* Ti2SiGe (P-6m2), (010) surface, 3.5 Å film: GGA-PBEsol surface formation energy 1.6 J/m2
* Y2ScInN4 (R3m, #160), (11-20) facet, film thickness 5.0 Å: LDA (remark: doubtful: it includes the strain energy of another functional's geometry) surface formation energy 2.7 J/m2
* MoCr2Si6 (C222, #21), (0 0 1) facet, film thickness 6.4 Å: vdW-DF-cx (remark: doubtful: it includes the strain energy of another functional's geometry) surface formation energy 2.4 J/m2
* rutile germanium dioxide, (1 1 0) facet, film thickness 9.4 Å: GGA-PBEsol surface formation energy 1.1 J/m2
* Mg4SSe3 (P-6m2, #187), (11-20) facet, film thickness 4.5 Å: PET-OMat-S (machine-learned potential) surface formation energy 0.4 J/m2
* Fe2CoNi (P4/mmm, #123), (1 1 0) facet, film thickness 8.1 Å: PW91 (remark: doubtful: it includes the strain energy of another functional's geometry) surface formation energy 1.8 J/m2
* Ti2Ag (I4/mmm, #139), (1 1 0) facet, film thickness 4.0 Å: PET-OMAD-S (machine-learned potential) surface formation energy 1.8 J/m2
* ZrTiSi2 (P21/m, #11), (0 1 0) facet, film thickness 7.4 Å: rVV10 (remark: doubtful: it includes the strain energy of another functional's geometry) surface formation energy 1.9 J/m2
* rock-salt lead telluride (Fm-3m, #225), (1 1 0) facet, film thickness 11.4 Å: r²SCAN (remark: doubtful: it includes the strain energy of another functional's geometry) surface formation energy 0.4 J/m2
* InAs (indium arsenide), (1 1 0) facet, film thickness 4.3 Å: MACE-MPA-0 (machine-learned potential) surface formation energy 0.4 J/m2; vs measured: surface energy = 0.43 J/m² (single crystal, (110) face, indentation)
* C16 Al2Cu, (1 0 1) facet, film thickness 5.6 Å: LDA (remark: doubtful: it includes the strain energy of another functional's geometry) surface formation energy 1.3 J/m2
* Ag3In (P-6m2), (11-20) surface, 6.1 Å film: GGA-PBE surface formation energy 0.6 J/m2